Simulation summary

| compound | case | method | remark | result |
|---|---|---|---|---|
| low-density a-InGaZnO4 (ρ = 5.53 g/cm³) | O atom (of those within 4 Å) whose 1s level changes most at an O vacancy (charge +2) | LAK on r2SCAN geometries | such values missed their lab check; a learned potential made the glass; some sites include a lasting rearrangement of the glass | size of the quadrupole coupling C_Q of ¹⁷O (mean over the 4 sites where it's bonded to 1 In, 1 Ga and 1 Zn) 4.41 MHz; size of the quadrupole coupling C_Q of ¹⁷O (mean over the 4 sites where it's bonded to 1 In, 1 Ga and 2 Zn) 3.06 MHz |
| amorphous In-Ga-O with In:Ga = 1:1 | hydroxyl's O at an O vacancy holding two H (charge +2) | HSE06 on r2SCAN geometries | such values missed their lab check; a learned potential made the glass; some sites aren't minima in HSE06 | size of the quadrupole coupling C_Q of ¹⁷O (mean over 4 sites) 6.05 MHz; size of the quadrupole coupling C_Q of ¹⁷O (lowest of 4 sites) 5.17 MHz; size of the quadrupole coupling C_Q of ¹⁷O (highest of 4 sites) 7.36 MHz; scatter (1σ) of the size of the quadrupole coupling C_Q of ¹⁷O (over 4 sites) 0.97 MHz |